Relaxed structures from a DFT study of these cases:
- an O vacancy with added NH near the interface of SiO2 on Si(001) (model 2)
- an O vacancy near the interface of SiO2 on Si(001) (model 2)

They can include metastable forms and reference structures, such as a clean host or a free molecule. Learned potentials proposed many of the starting structures, and made any amorphous part.

A periodic cell (H7NO83Si167, charge -2), relaxed in r2SCAN:
258
Lattice="12.1738 0 0 0 12.1738 0 0.0833 -0.0539 29.9199" pbc="T T T"
H 12.09 8.155 0.028
Si 9.05 6.95 0.228
Si 7.022 10.747 0.547
Si 4.091 5.241 0.665
O 7.84 7.948 0.659
Si 0.939 0.406 0.804
O 8.564 5.571 0.919
O 3.843 6.794 1.043
H 3.52 1.238 1.083
Si 10.048 3.01 1.062
Si 11.151 7.749 1.091
O 2.047 11.419 1.125
Si 4.907 1.759 1.208
Si 0.006 4.093 1.218
Si 10.913 11.642 1.237
O 2.983 9.103 1.859
Si 7.309 8.849 1.952
Si 6.141 0.057 2.213
Si 8.727 4.584 2.225
Si 1.134 2.332 2.281
Si 4.731 3.758 2.361
Si 3.534 7.654 2.404
Si 10.991 9.661 2.45
Si 2.512 10.565 2.445
Si 9.917 1.155 2.454
Si 12.05 6.067 2.458
Si 6.735 4.277 3.521
Si 5.582 8.007 3.492
Si 7.93 0.67 3.621
Si 9.028 9.197 3.611
Si 4.345 11.505 3.607
Si 2.954 3.003 3.67
Si 1.793 6.681 3.696
Si 10.259 5.465 3.804
Si 0.633 10.229 3.816
Si 11.638 1.819 3.855
Si 6.117 6.132 4.871
Si 3.674 1.171 4.966
Si 7.305 2.487 4.97
Si 2.389 4.842 5.037
Si 9.644 7.359 5.03
Si 4.933 9.718 4.999
Si 8.492 11.005 5.002
Si 10.961 3.667 5.14
Si 0.044 12.115 5.117
Si 1.213 8.44 5.159
Si 5.484 1.842 6.337
Si 4.284 5.492 6.294
Si 1.888 0.578 6.407
Si 9.105 3.047 6.413
Si 7.851 6.713 6.379
Si 11.497 7.9 6.432
Si 3.097 9.109 6.387
Si 6.699 10.374 6.385
Si 10.331 11.555 6.396
Si 0.608 4.282 6.471
Si 6.091 0.023 7.724
Si 4.875 3.676 7.704
Si 8.498 4.89 7.749
Si 3.667 7.282 7.727
Si 7.276 8.546 7.746
Si 9.735 1.215 7.752
Si 1.247 2.412 7.756
Si 12.143 6.106 7.807
Si 10.937 9.745 7.769
Si 2.475 10.935 7.757
Si 7.913 0.599 9.095
Si 11.581 1.801 9.106
Si 3.064 3.059 9.1
Si 6.68 4.27 9.108
Si 10.314 5.485 9.139
Si 1.83 6.74 9.113
Si 5.451 7.94 9.101
Si 9.102 9.143 9.107
Si 0.617 10.356 9.1
Si 4.283 11.594 9.105
Si 7.275 2.404 10.442
Si 10.941 3.63 10.448
Si 2.445 4.897 10.44
Si 6.082 6.128 10.444
Si 12.196 -0.019 10.498
Si 3.654 1.226 10.481
Si 9.725 7.345 10.475
Si 1.217 8.567 10.501
Si 4.862 9.774 10.463
Si 8.524 10.972 10.476
Si 9.11 2.978 11.777
Si 0.599 4.29 11.77
Si 4.269 5.518 11.802
Si 7.893 6.763 11.814
Si 11.539 7.979 11.848
Si 6.683 10.39 11.815
Si 1.847 0.595 11.876
Si 5.467 1.823 11.855
Si 3.041 9.221 11.853
Si 10.37 11.525 11.852
Si 8.469 4.844 13.027
Si 1.238 2.485 13.121
Si 12.113 6.106 13.112
Si 3.69 7.372 13.126
Si 9.728 1.165 13.175
Si 4.884 3.702 13.171
Si 7.355 8.635 13.194
Si 6.012 12.141 13.235
Si 10.986 9.755 13.324
Si 2.424 10.976 13.343
Si 11.586 1.869 14.444
Si 10.228 5.444 14.388
Si 1.793 6.8 14.367
Si 7.882 0.5 14.518
Si 3.049 3.113 14.493
Si 6.735 4.296 14.501
Si 5.524 7.998 14.486
Si 9.147 9.165 14.684
Si 0.605 10.383 14.781
Si 4.252 11.555 14.754
Si 7.413 2.41 15.74
Si 2.467 5.037 15.705
Si 10.89 3.668 15.771
Si 6.361 6.244 15.779
Si 9.416 7.105 15.825
Si 12.159 0.212 15.994
Si 3.646 1.367 15.953
Si 1.149 8.38 16.012
Si 4.871 9.614 16.102
Si 8.503 11.003 16.104
O 7.876 6.681 16.427
Si 0.386 4.876 16.845
Si 4.228 6.096 16.944
Si 11.547 7.043 16.995
Si 5.594 2.043 17.118
Si 10.106 0.278 17.201
Si 9.298 2.56 17.152
Si 3.236 8.256 17.275
Si 1.774 1.044 17.354
Si 6.755 10.058 17.515
O 5.535 3.474 17.92
O 5.928 0.962 18.286
O 0.622 4.191 18.335
H 2.175 12.105 18.254
H 7.883 3.742 18.538
Si 4.435 4.477 18.575
O 11.398 7.362 18.616
N 8.765 3.256 18.674
O 10.713 9.909 18.686
Si 1.626 2.997 18.775
O 3.134 3.571 18.896
O 3.046 8.505 18.908
Si 6 11.697 19.001
Si 10.697 11.454 19.204
Si 7.381 8.526 19.307
O 8.953 8.071 19.352
Si 10.522 8.466 19.385
O 6.435 7.192 19.471
O 4.528 11.383 19.631
O 12.176 11.81 19.808
O 5.068 4.974 19.986
O 7.021 11.832 20.25
O 1.175 2.693 20.301
Si 9.113 3.037 20.324
O 9.644 11.576 20.444
O 10.715 2.836 20.468
Si 3.051 8.282 20.51
Si 5.564 6.385 20.587
H 7.138 9.298 20.551
O 2.369 0.005 20.942
O 11.153 8.593 20.866
O 8.451 1.721 20.997
O 4.248 7.268 20.971
O 1.594 7.78 21.016
Si 3.699 11.245 21.006
Si 8.325 0.116 21.067
O 8.515 4.297 21.18
O 3.303 9.7 21.232
Si 0.773 12.055 21.215
Si 12.086 2.629 21.291
Si 0.122 7.805 21.696
O 6.517 5.958 21.842
O 11.773 6.274 21.774
O 0.078 1.154 21.951
O 0.621 10.802 22.199
O 4.641 11.666 22.247
Si 7.442 4.709 22.332
O 12.127 3.725 22.462
H 8.182 11.882 22.463
O 6.552 3.398 22.707
Si 11.982 5.235 22.981
O 0.121 8.511 23.173
Si 12.223 10.097 23.517
O 8.215 5.146 23.694
O 1.16 5.706 23.711
Si 4.634 -0.023 23.78
O 4.986 1.547 23.771
O 10.719 10.656 23.764
O 10.79 5.378 24.049
Si 6.141 2.62 24.068
O 3.162 11.873 24.397
O 7.401 1.845 24.747
O 9.647 3.149 24.742
Si 9.452 4.762 24.671
O 5.734 11.387 24.67
O 0.985 10.434 24.806
O 8.224 10.6 24.788
O 5.583 6.34 24.925
O 3.249 5.139 24.999
O 6.329 8.856 24.952
Si 9.753 11.049 25.003
O 5.54 3.718 25.082
O 9.709 0.497 25.177
Si 1.669 5.352 25.187
Si 8.889 1.881 25.403
Si 6.747 10.36 25.372
Si 4.762 5.06 25.483
Si 2.39 10.931 25.454
O 0.974 3.941 25.62
Si 6.047 7.569 25.869
O 3.318 9.667 25.858
O 9.24 5.4 26.142
O 1.315 6.591 26.176
O 10.337 10.15 26.208
O 2.913 2.426 26.577
O 7.382 7.188 26.692
O 0.451 1.519 26.806
Si 1.374 2.875 26.783
O 2.137 11.712 26.842
O 4.867 7.884 26.928
O 8.775 2.178 26.983
O 6.694 10.496 26.999
O 4.75 5.145 27.097
H 3.622 2.623 27.201
Si 8.281 5.992 27.303
Si 3.738 8.976 27.274
O 12.027 8.471 27.469
Si 1.101 7.401 27.571
Si 11.134 9.842 27.569
Si 0.909 0.194 27.659
O 7.308 4.78 27.783
O 12.016 11.173 27.848
O 2.431 8.274 27.914
O 5.416 2.9 28.071
O 5.508 0.278 28.237
O 1.124 3.657 28.155
Si 5.765 4.489 28.157
O 4.416 10.044 28.294
Si 5.84 10.851 28.367
O 9.277 0.121 28.47
Si 8.88 1.692 28.509
O 9.138 6.598 28.533
O 0.914 6.25 28.704
O 10 9.762 28.744
Si 5.859 1.654 29.033
O 1.295 0.716 29.142
O 7.457 1.812 29.257
Si 1.298 4.765 29.303
O 9.884 2.627 29.36
O 5.474 5.125 29.6
Si 9.39 11.074 29.577
O 2.877 4.713 29.724

A periodic cell (H7NO83Si167), relaxed in HSE06:
258
Lattice="12.1738 0 0 0 12.1738 0 0.0833 -0.0539 29.9199" pbc="T T T"
H 12.093 8.161 0.075
Si 9.044 6.94 0.238
Si 7.031 10.741 0.559
Si 4.108 5.249 0.687
O 7.83 7.919 0.701
Si 0.932 0.402 0.84
O 8.597 5.565 0.958
Si 10.053 3.005 1.117
O 3.891 6.798 1.09
Si 11.141 7.746 1.117
H 3.523 1.222 1.176
Si 4.91 1.75 1.248
Si 0.011 4.094 1.243
O 2.044 11.425 1.172
Si 10.912 11.635 1.289
O 2.986 9.097 1.907
Si 7.308 8.842 1.967
Si 6.152 0.046 2.231
Si 1.129 2.333 2.31
Si 8.734 4.585 2.26
Si 4.742 3.755 2.383
Si 3.543 7.651 2.435
Si 9.922 1.144 2.503
Si 12.044 6.065 2.486
Si 10.991 9.646 2.489
Si 2.514 10.559 2.474
Si 5.585 8.005 3.53
Si 6.737 4.267 3.553
Si 9.028 9.186 3.639
Si 4.356 11.492 3.627
Si 7.93 0.657 3.652
Si 2.957 3.002 3.686
Si 1.792 6.673 3.714
Si 10.27 5.455 3.843
Si 0.635 10.216 3.843
Si 11.648 1.811 3.889
Si 6.129 6.124 4.907
Si 3.679 1.162 4.98
Si 7.308 2.473 5.003
Si 4.938 9.715 5.033
Si 8.491 10.992 5.031
Si 2.39 4.834 5.056
Si 9.634 7.349 5.058
Si 0.048 12.102 5.137
Si 10.972 3.651 5.171
Si 1.221 8.424 5.179
Si 4.289 5.476 6.311
Si 1.896 0.561 6.419
Si 5.485 1.826 6.356
Si 9.111 3.029 6.434
Si 7.853 6.699 6.413
Si 11.499 7.884 6.439
Si 3.102 9.091 6.41
Si 6.705 10.357 6.414
Si 10.336 11.536 6.41
Si 0.618 4.268 6.492
Si 6.097 0.009 7.74
Si 4.881 3.657 7.716
Si 3.679 7.267 7.745
Si 9.739 1.189 7.765
Si 1.252 2.395 7.771
Si 8.499 4.869 7.767
Si 12.141 6.086 7.82
Si 7.277 8.527 7.771
Si 10.937 9.724 7.783
Si 2.483 10.918 7.774
Si 7.921 0.58 9.11
Si 11.587 1.774 9.114
Si 3.069 3.034 9.113
Si 6.686 4.246 9.124
Si 1.833 6.713 9.117
Si 5.462 7.914 9.13
Si 9.107 9.114 9.122
Si 0.621 10.33 9.11
Si 4.294 11.567 9.115
Si 10.317 5.458 9.153
Si 2.444 4.872 10.447
Si 3.673 1.198 10.482
Si 7.287 2.385 10.46
Si 10.944 3.595 10.454
Si 6.098 6.098 10.469
Si 9.725 7.314 10.486
Si 1.227 8.534 10.498
Si 4.868 9.754 10.485
Si 8.525 10.94 10.483
Si 12.196 12.13 10.503
Si 9.118 2.954 11.8
Si 0.602 4.247 11.77
Si 4.274 5.481 11.807
Si 7.907 6.73 11.843
Si 11.546 7.941 11.841
Si 6.692 10.368 11.832
Si 1.867 0.555 11.857
Si 5.485 1.787 11.86
Si 3.043 9.183 11.858
Si 10.362 11.496 11.857
Si 1.258 2.434 13.104
Si 8.496 4.818 13.07
Si 12.126 6.07 13.106
Si 3.69 7.334 13.129
Si 9.707 1.125 13.191
Si 4.904 3.656 13.161
Si 7.348 8.603 13.206
Si 10.982 9.721 13.312
Si 2.43 10.938 13.339
Si 6.032 12.122 13.255
Si 11.613 1.77 14.399
Si 10.273 5.423 14.426
Si 1.801 6.736 14.358
Si 3.077 3.038 14.473
Si 6.743 4.256 14.51
Si 5.517 7.961 14.498
Si 7.868 0.515 14.585
Si 9.132 9.174 14.685
Si 4.263 11.496 14.738
Si 0.6 10.343 14.758
Si 10.982 3.576 15.696
Si 2.538 4.98 15.667
Si 7.4 2.437 15.841
Si 6.357 6.197 15.785
Si 9.398 7.113 15.826
Si 3.656 1.287 15.931
Si 12.155 0.15 15.996
Si 1.161 8.338 15.956
Si 4.861 9.566 16.107
Si 8.491 10.991 16.147
O 7.874 6.646 16.4
Si 0.594 4.468 16.905
Si 4.226 6.03 16.994
Si 9.375 2.625 17.134
Si 11.474 7.278 17.09
Si 10.108 0.293 17.227
Si 5.548 1.988 17.167
Si 1.791 0.931 17.328
Si 3.212 8.211 17.272
O 12.055 5.816 17.546
Si 6.749 9.964 17.535
O 5.279 3.329 18.042
O 5.968 0.838 18.22
H 2.163 11.98 18.22
H 9.716 4.495 18.446
Si 1.44 3.019 18.498
O 11.328 8.046 18.504
N 9.286 3.59 18.598
Si 4.256 4.409 18.672
O 2.997 8.488 18.881
O 2.865 3.642 19.014
Si 6.015 11.615 19.008
O 9.962 10.167 19.132
O 8.841 7.871 19.417
Si 7.287 8.411 19.353
Si 10.511 11.667 19.381
O 6.271 7.138 19.52
Si 10.261 8.646 19.53
O 4.542 11.348 19.632
O 0.452 2.954 19.783
O 12.074 11.714 19.851
O 4.885 4.939 20.062
Si 8.965 3.271 20.242
O 7.064 11.746 20.239
O 7.961 2.013 20.322
Si 2.941 8.304 20.491
O 9.65 0.059 20.631
Si 5.388 6.354 20.65
H 7.077 9.242 20.559
O 2.342 0.008 20.802
O 1.447 7.885 20.941
Si 8.136 0.534 20.955
O 10.323 2.879 21.041
O 8.29 4.513 21.043
O 4.075 7.249 20.99
O 10.991 8.653 20.958
Si 3.661 11.247 20.976
Si 11.916 2.764 21.215
O 3.24 9.714 21.198
Si 0.766 12.111 21.173
Si 12.203 7.902 21.721
O 0.218 1.328 21.772
O 11.711 6.372 21.82
O 6.303 5.971 21.938
O 4.549 11.684 22.242
O 0.17 3.866 22.298
Si 7.344 4.782 22.336
O 0.634 10.986 22.295
H 7.939 0.509 22.406
O 6.601 3.393 22.746
Si 12.006 5.285 22.964
O 0.12 8.635 23.17
O 8.212 5.216 23.638
Si 12.224 10.207 23.562
O 4.98 1.553 23.74
Si 4.607 -0.01 23.775
O 1.124 5.801 23.758
O 10.714 10.738 23.812
O 10.789 5.277 24.006
Si 6.111 2.632 24.091
O 3.16 11.909 24.446
Si 9.412 4.783 24.642
O 5.723 11.384 24.626
O 9.539 3.173 24.768
O 8.21 10.618 24.792
O 7.322 1.86 24.852
O 0.977 10.489 24.863
O 3.216 5.219 25.036
O 5.585 6.352 24.965
O 6.32 8.868 24.975
Si 9.725 11.088 25.042
O 5.46 3.74 25.055
O 9.648 0.529 25.237
Si 1.636 5.408 25.221
Si 6.729 10.379 25.364
Si 8.824 1.907 25.464
Si 4.728 5.09 25.499
Si 2.385 10.978 25.504
O 0.959 3.986 25.644
Si 6.033 7.59 25.898
O 3.301 9.711 25.913
O 9.207 5.461 26.101
O 1.271 6.623 26.229
O 10.309 10.184 26.245
O 2.895 2.452 26.568
O 7.361 7.225 26.739
Si 1.367 2.915 26.795
O 0.437 1.566 26.859
O 4.841 7.899 26.942
O 2.128 11.762 26.888
O 8.763 2.205 27.047
O 6.663 10.538 26.993
O 4.734 5.136 27.114
H 3.608 2.637 27.185
Si 8.267 6.015 27.297
Si 3.725 8.993 27.307
O 12.018 8.51 27.524
Si 1.086 7.435 27.617
Si 11.124 9.878 27.594
Si 0.893 0.233 27.694
O 7.298 4.798 27.774
O 11.998 11.213 27.875
O 2.422 8.294 27.955
O 5.422 2.902 28.102
O 1.158 3.699 28.175
Si 5.764 4.493 28.16
O 5.493 0.28 28.295
O 4.424 10.037 28.34
Si 5.833 10.857 28.375
O 9.285 0.152 28.54
Si 8.866 1.713 28.564
O 9.124 6.586 28.551
O 0.91 6.284 28.759
O 10.003 9.789 28.782
Si 5.851 1.661 29.064
O 1.27 0.729 29.191
O 7.443 1.804 29.316
Si 1.302 4.796 29.328
O 9.854 2.65 29.431
O 5.474 5.116 29.611
Si 9.395 11.089 29.615
O 2.862 4.739 29.804

A periodic cell (H7NO83Si167, charge -1, net moment 1 μB), relaxed in HSE06:
258
Lattice="12.1738 0 0 0 12.1738 0 0.0833 -0.0539 29.9199" pbc="T T T"
H 12.102 8.162 0.074
Si 9.051 6.938 0.226
Si 7.03 10.74 0.551
Si 4.12 5.248 0.688
O 7.838 7.916 0.693
Si 0.939 0.398 0.835
O 8.61 5.562 0.948
Si 10.063 3.001 1.109
O 3.902 6.798 1.085
Si 11.148 7.742 1.112
H 3.534 1.22 1.171
Si 4.921 1.75 1.244
Si 0.022 4.091 1.242
O 2.052 11.421 1.167
Si 10.918 11.63 1.279
O 2.997 9.095 1.901
Si 7.317 8.839 1.961
Si 6.162 0.044 2.225
Si 1.139 2.328 2.307
Si 8.745 4.582 2.252
Si 4.751 3.752 2.383
Si 3.553 7.65 2.432
Si 9.935 1.14 2.497
Si 12.053 6.062 2.483
Si 10.999 9.643 2.483
Si 2.523 10.557 2.47
Si 6.75 4.261 3.548
Si 5.598 8.001 3.523
Si 7.944 0.65 3.646
Si 9.037 9.181 3.634
Si 4.367 11.489 3.621
Si 2.967 2.997 3.683
Si 1.803 6.672 3.709
Si 10.279 5.448 3.84
Si 0.645 10.212 3.838
Si 11.659 1.804 3.885
Si 6.144 6.119 4.899
Si 3.693 1.157 4.975
Si 7.323 2.466 4.996
Si 2.403 4.832 5.049
Si 4.952 9.712 5.025
Si 8.505 10.985 5.028
Si 9.647 7.343 5.053
Si 0.061 12.097 5.135
Si 10.983 3.644 5.169
Si 1.235 8.421 5.176
Si 5.503 1.816 6.349
Si 4.306 5.468 6.302
Si 1.913 0.554 6.414
Si 9.123 3.017 6.433
Si 7.867 6.691 6.409
Si 11.513 7.877 6.435
Si 3.119 9.087 6.405
Si 6.717 10.352 6.409
Si 10.351 11.526 6.41
Si 0.633 4.265 6.485
Si 6.109 0 7.74
Si 4.905 3.649 7.704
Si 3.699 7.26 7.736
Si 9.749 1.175 7.767
Si 1.275 2.393 7.759
Si 8.514 4.859 7.763
Si 12.157 6.08 7.817
Si 7.289 8.52 7.764
Si 10.956 9.715 7.785
Si 2.505 10.915 7.772
Si 7.928 0.564 9.117
Si 11.608 1.772 9.095
Si 3.099 3.023 9.099
Si 6.703 4.235 9.123
Si 10.331 5.45 9.147
Si 1.857 6.703 9.108
Si 5.479 7.901 9.126
Si 9.116 9.111 9.115
Si 0.649 10.319 9.107
Si 4.313 11.557 9.126
Si 10.968 3.586 10.443
Si 2.484 4.861 10.43
Si 3.696 1.198 10.486
Si 7.303 2.376 10.463
Si 6.118 6.086 10.469
Si 9.729 7.309 10.472
Si 1.263 8.521 10.497
Si 4.887 9.732 10.489
Si 8.527 10.921 10.494
Si 0.044 12.131 10.479
Si 0.646 4.232 11.737
Si 1.881 0.548 11.845
Si 9.144 2.945 11.792
Si 4.301 5.468 11.813
Si 7.923 6.717 11.847
Si 11.557 7.942 11.803
Si 10.38 11.519 11.825
Si 5.506 1.781 11.876
Si 3.082 9.146 11.882
Si 6.7 10.324 11.858
Si 12.17 6.068 13.036
Si 1.27 2.424 13.098
Si 8.541 4.811 13.06
Si 9.728 1.127 13.195
Si 4.946 3.663 13.181
Si 3.743 7.298 13.18
Si 11.009 9.747 13.247
Si 7.348 8.554 13.253
Si 2.454 10.929 13.319
Si 6.049 12.1 13.256
Si 1.795 6.74 14.338
Si 11.621 1.8 14.417
Si 10.37 5.387 14.368
Si 3.099 3.007 14.457
Si 6.811 4.229 14.52
Si 7.883 0.493 14.581
Si 5.551 7.862 14.627
Si 9.192 9.194 14.63
Si 0.606 10.362 14.707
Si 4.276 11.473 14.737
Si 2.343 4.895 15.605
Si 10.893 3.555 15.748
Si 9.65 7.157 15.707
Si 7.409 2.398 15.845
Si 3.649 1.258 15.933
Si 6.677 6.171 15.856
Si 1.175 8.385 15.916
Si 12.15 0.136 15.965
Si 4.876 9.552 16.134
Si 8.526 10.964 16.127
O 8.178 6.695 16.31
Si 0.499 4.424 16.939
Si 5.524 2.018 17.149
Si 3.689 6.019 17.075
Si 11.572 7.306 17.087
Si 10.112 0.289 17.177
Si 9.31 2.629 17.243
H 6.023 5.895 17.161
Si 1.769 0.906 17.311
Si 3.144 8.297 17.281
Si 6.758 10.011 17.537
O 12.148 5.858 17.562
O 5.185 3.412 17.916
H 2.151 11.95 18.195
O 5.933 0.935 18.283
Si 1.396 2.975 18.515
O 11.326 8.093 18.475
N 9.166 3.387 18.676
Si 4.153 4.402 18.667
O 2.955 8.624 18.884
Si 6.026 11.679 19.012
O 2.835 3.539 19.073
O 9.946 10.187 19.157
Si 10.518 11.69 19.338
O 8.826 7.894 19.396
Si 7.279 8.443 19.352
O 6.247 7.182 19.503
Si 10.248 8.658 19.511
O 4.557 11.37 19.641
O 0.403 2.884 19.788
O 12.082 11.722 19.83
O 4.866 4.963 20.004
O 7.096 11.764 20.219
Si 8.918 3.243 20.279
Si 2.926 8.357 20.483
O 9.672 0.135 20.569
Si 5.365 6.374 20.611
H 7.076 9.262 20.569
O 7.896 2.036 20.731
O 2.336 0.022 20.808
O 4.039 7.263 20.934
O 1.435 7.937 20.936
O 10.966 8.634 20.947
Si 8.161 0.492 21.037
Si 3.666 11.277 20.977
O 10.294 2.937 21.141
O 8.248 4.538 21.057
Si 11.872 2.756 21.232
O 3.262 9.74 21.231
Si 0.752 12.121 21.163
Si 12.188 7.906 21.706
O 0.186 1.315 21.795
O 11.74 6.364 21.8
O 6.254 6.002 21.92
O 4.554 11.73 22.241
O 0.22 3.858 22.291
Si 7.305 4.814 22.324
O 0.625 10.976 22.274
H 8.025 0.174 22.463
O 6.509 3.471 22.794
Si 12.011 5.271 22.939
O 0.089 8.633 23.163
Si 12.21 10.207 23.541
O 8.175 5.248 23.642
Si 4.599 0.011 23.779
O 4.949 1.576 23.783
O 1.109 5.801 23.768
O 10.706 10.75 23.804
O 10.775 5.271 23.965
Si 6.08 2.663 24.116
O 3.151 11.904 24.441
Si 9.395 4.801 24.608
O 5.716 11.397 24.628
O 7.305 1.88 24.848
O 9.522 3.191 24.761
O 0.965 10.483 24.848
O 8.206 10.614 24.801
O 5.568 6.354 24.981
O 6.304 8.876 24.971
Si 9.719 11.1 25.032
O 5.437 3.732 25.136
O 3.2 5.22 25.064
O 9.63 0.54 25.229
Si 1.617 5.408 25.225
Si 8.81 1.923 25.448
Si 6.719 10.386 25.358
Si 4.711 5.099 25.529
Si 2.371 10.971 25.489
O 0.946 3.984 25.656
Si 6.027 7.599 25.898
O 3.288 9.706 25.908
O 9.212 5.479 26.081
O 1.254 6.623 26.236
O 10.314 10.203 26.239
O 2.879 2.422 26.586
O 7.362 7.24 26.733
Si 1.359 2.912 26.801
O 0.425 1.566 26.867
O 2.111 11.753 26.876
O 8.761 2.211 27.038
O 4.845 7.916 26.953
O 6.653 10.54 26.99
O 4.716 5.165 27.147
H 3.611 2.667 27.157
Si 8.271 6.024 27.276
Si 3.717 9.001 27.305
O 12.012 8.514 27.527
Si 1.08 7.438 27.619
Si 11.119 9.884 27.588
Si 0.89 0.231 27.692
O 7.296 4.812 27.758
O 11.993 11.214 27.889
O 2.418 8.298 27.956
O 5.424 2.915 28.102
O 1.162 3.7 28.182
Si 5.767 4.505 28.162
O 5.496 0.289 28.291
O 4.41 10.055 28.336
Si 5.825 10.864 28.369
O 9.283 0.156 28.535
O 9.127 6.587 28.539
Si 8.868 1.718 28.553
O 0.915 6.287 28.766
O 9.993 9.79 28.773
Si 5.855 1.671 29.058
O 1.28 0.726 29.187
O 7.447 1.814 29.31
Si 1.311 4.798 29.33
O 9.861 2.649 29.423
O 5.494 5.113 29.625
Si 9.392 11.091 29.607
O 2.874 4.742 29.802
